Calculated properties

YSc2GaN (P4/mmm), neutral interstitial B (B_{i}), calculated in a cell of 30 atoms | r²SCAN+D3(BJ)-ATM | D(E) averaged from about 0.4 eV below to about 0.4 eV above E_F: 0.403 states/eV per atom
LaYPS (R3m), neutral Y self-interstitial (Y_{i}), calculated in a cell of 52 atoms | rev-vdW-DF2 | D(E) averaged from about 0.4 eV below to about 0.4 eV above E_F: 0.410 states/eV per atom
MnAl12 (Im-3), Bi substituting for Mn (BiMn), 1 of 4 replaced | PBEsol | D(E) averaged from about 0.4 eV below to about 0.4 eV above E_F: 0.388 states/eV per atom
Sc2PdGa3 (P63/mmc), neutral interstitial H (H_{i}), calculated in a cell of 36 atoms | PBEsol | D(E) averaged from about 0.4 eV below to about 0.4 eV above E_F: 0.744 states/eV per atom